compound & space group & method & result \\
\hline
tetragonal Al2 Cu2 Ni1 Pd1 Ti2 & No. 115 & DFT-r2SCAN & occupation n_3d per Cu atom 9.7; occupied Cu 3d band center relative to the Fermi level -3.57 eV; occupation n_3p per Al atom 2.8; occupied Al 3p band center relative to the Fermi level -3.33 eV \\
tetragonal V-Re compound V₅Re₄ & No. 139 & DFT-r2SCAN & occupation n_3d per V atom 3.9; occupied V 3d band center relative to the Fermi level -2.13 eV; occupation n_5d per Re atom 6.0; occupied Re 5d band center relative to the Fermi level -3.33 eV \\
tetragonal HfFeCo₂B (hafnium iron cobalt boride) & No. 123 & DFT-r2SCAN & occupation n_5d per Hf atom 3.0; occupied Hf 5d band center relative to the Fermi level -3.20 eV; occupation n_3d per Fe atom 6.9; occupied Fe 3d band center relative to the Fermi level -2.38 eV; occupation n_3d per Co atom 7.9; occupied Co 3d band center relative to the Fermi level -2.43 eV \\
monoclinic Sr-Zn-Bi compound Sr₂Zn₂Bi₃ & No. 12 & r²SCAN+rVV10 & occupation n_3d per Zn atom 10; occupied Zn 3d band center relative to the Fermi level -7.71 eV; occupation n_6s per Bi atom 1.8; occupied Bi 6s band center relative to the Fermi level -11.18 eV; occupation n_6p per Bi atom 4.5; occupied Bi 6p band center relative to the Fermi level -2.47 eV \\
orthorhombic Ce-Pt-Ga compound CePtGa & No. 62 & DFT-r2SCAN & occupation n_5d per Ce atom 2.2; occupied Ce 5d band center relative to the Fermi level -2.79 eV; occupation n_4f per Ce atom 1.2; occupied Ce 4f band center relative to the Fermi level -0.31 eV; occupation n_5d per Pt atom 8.9; occupied Pt 5d band center relative to the Fermi level -3.61 eV \\
orthorhombic Ti-Nb-In compound Ti₂NbIn & No. 63 & DFT-r2SCAN & occupation n_3d per Ti atom 2.8; occupied Ti 3d band center relative to the Fermi level -1.20 eV; occupation n_4d per Nb atom 4.5; occupied Nb 4d band center relative to the Fermi level -1.35 eV; occupation n_5s per In atom 1.2; occupied In 5s band center relative to the Fermi level -6.20 eV \\
Mn(C4H4N2)2(SeCN)2 & C2/m & r²SCAN+rVV10 & occupation n_3d per Mn atom 5.2; mean energy of the filled manganese 3d states measured from the valence band edge -2.09 eV; occupation n_2p per C atom 2.4; mean energy of the filled carbon 2p states measured from the valence band edge -6.04 eV; occupation n_2p per N atom 3.4; mean energy of the filled nitrogen 2p states measured from the valence band edge -5.21 eV \\
orthorhombic CaBi₂F₁₁ (calcium bismuth fluoride) & No. 72 & DFT-r2SCAN & occupation n_6s per Bi atom 1.2; occupied Bi 6s band center relative to the Fermi level -9.27 eV; occupation n_6p per Bi atom 0.8; occupied Bi 6p band center relative to the Fermi level -5.52 eV; occupation n_2p per F atom 5.6; occupied F 2p band center relative to the Fermi level -3.50 eV \\